Within a mean-field microkinetic model on optB88-vdW//rev-vdW-DF2 (worse than guessing on published processes), thermal ALD of Rh on Rh(100) using CpRh(COD) and O₃ (doses: 10 Pa for 2 s then 100 Pa for 10 s, with 5 s purges, cod: 1,5-cyclooctadiene) (remark: this model missed its lab check; the model has no sink for the precursor's carbon, so any that stays limits growth; saturation is unsure, as dense layers rebuild the surface; self-limited growth) is found to have a net Rh growth per cycle (200 °C) of 1.7 atoms/nm², a net Rh growth per cycle (300 °C) of 1.7 atoms/nm² and a net Rh growth per cycle (400 °C) of 1.3 atoms/nm².

A gallium-on-arsenic antisite paired with boron incorporated on the gallium sublattice in ZB GaAs (charge +1, spin 1/2, about Cs symmetry, nucleus: Ga with 1 B at 2.09 Å and 2 Ga at 2.57 Å, part of the defect and with the most spin) was studied in r2SCAN on HSE06 geometries (remark: probably depends on the cell's size), where its net spin on the atom (in its Voronoi cell) equals 0.210 electrons.

Gallium incorporated on the aluminum sublattice paired with fluorine incorporated on the oxygen sublattice in alpha-Al₂O₃ [No. 167] (charge 0, spin 1/2, about C1 symmetry, nucleus: O with 3 Al at 1.82 to 1.94 Å and 1 Ga at 2.21 Å, 2.21 Å from the atom with the most spin) was studied in r2SCAN on HSE06 geometries (remark: this charge is never the stable one; in a test radical the isotropic part was over 25% off the all-electron value), where its isotropic ¹⁷O hyperfine coupling a equals -58.2 MHz and its axial ¹⁷O hyperfine coupling b (A∥ = a + 2b) equals -8.30 MHz.

Within DFT-PBEsol, V_Sc-mediated Hf_Sc diffusion in cubic Sc₂O₃ [No. 206] (path: the lowest for long-range travel, charge -2) (remark: not checked against measurements) is found to have a lowest principal value of the saddle's elastic dipole less the ground state's orientation average (positive if it expands the crystal) of -16.6 eV, a middle principal value of the saddle's elastic dipole less the ground state's orientation average (positive if it expands the crystal) of -1.1 eV and a highest principal value of the saddle's elastic dipole less the ground state's orientation average (positive if it expands the crystal) of 4.5 eV.

The reaction O-Sb(NMe2)2* + H → O-Sb(NMe2)* + HNMe2 (ligand's removal by a hydrogen atom; following O-H* + Sb(NMe2)3 → O-Sb(NMe2)2* + HNMe2; the grafted Sb is bonded to one O of the surface) on low-cristobalite SiO₂(101) with 4.9 single silanol groups per square nanometre (1.63 nm² simulation cell) was studied in RPBE//r2SCAN+rVV10 (remark: not checked against measurements), where its reaction energy (from the separated reactants to the separated products) equals -1.99 eV.

Within rev-vdW-DF2, Sc_Si in ScSi(010) (Sc termination, depth 0.4 Å) (axes c < a < b) (remark: this method missed its lab check on pure metals; run without spin, though it may be magnetic; reference state: run without spin, though it may be magnetic) is found to have a segregation energy (from the like site 5.4 Å deep, negative if this site is favored) of -0.62 eV.

Within binary-encounter-Bethe (BEB) theory on G0W0 levels//ωB97X-D3(BJ), gaseous ZnBr (name: zinc monobromide) (remark: not checked against measurements) is found to have a total electron-impact ionization cross section at 10 eV of 0.161 Å², a total electron-impact ionization cross section at 12 eV of 0.869 Å², a total electron-impact ionization cross section at 15 eV of 2.28 Å², a total electron-impact ionization cross section at 20 eV of 4.10 Å², a total electron-impact ionization cross section at 30 eV of 6.32 Å² and a total electron-impact ionization cross section at 50 eV of 7.78 Å².

Within rev-vdW-DF2//r2SCAN+rVV10, the etch step *OH + *OH → *O + H2O(g) (H2O forming from OH and a neighbouring OH; once the site has reacted with 2 HCl) on bare IrO2(110) (1.20 nm² cell) (remark: not checked against measurements; other bonds change too; the initial surface may have a lower form) is found to have a reaction energy (to the separated products, at the best site found) of 2.33 eV.